Computed values

When a substitutional Ga impurity at the Au site (Ga_Au) in Ti2PdAu [Pmm2] (with 25% gallium) is calculated with DFT-PBE, the density of states N(E) averaged over approximately EF ± 0.4 eV is 1.091 states/eV per atom.
We ran DFT-PBE on the (110) facet of Ni2AuSn [Fm-3m] (6.6-Å-thick slab) and found that its density of states N(E) averaged over approximately EF ± 0.2 eV is 0.761 states/eV per atom.